DFT results

* Tl2HgSnTe4 (space group I-42m), (100) surface plane, d_slab = 16.8 Å: optB88-vdW CBM depth below vacuum 4.67 eV
* Sc2RhGa8 (space group P4/mmm), neutral Ga vacancy (site 1 of 3), 33-atom cell, from the pure elements: DFT (PBEsol) (remark: doubtful: it relaxed to a cell whose proportions differ from the given one's by over 8%) E_f 0.89 eV